First-principles data

Compound & System & Theory & Remark & Result \\
\hline
gaseous Ir(py) & name: (pyridine)iridium & ωB97M-V//ωB97X-D3(BJ) & not checked against measurements & adiabatic ionization potential 6.37 eV \\
gaseous GaCl2(NH2) & name: amidodichlorogallium & B2GP-PLYP-D3(BJ)//ωB97X-D3(BJ) & not checked against measurements & adiabatic ionization potential 9.78 eV; adiabatic electron affinity (AEA) 1.10 eV; vertical detachment energy (VDE) of the anion 2.65 eV \\
gaseous ReO2 & name: rhenium dioxide & ωB97M-V//ωB97X-D3(BJ) & not checked against measurements; a ground state's spin is unsure & adiabatic ionization potential 9.34 eV \\
gaseous Te(NEtMe) & name: (ethylmethylamido)tellurium & ωB97M-V//ωB97X-D3(BJ) & not checked against measurements; a ground state's spin is unsure; spin-contaminated & adiabatic ionization potential 7.41 eV \\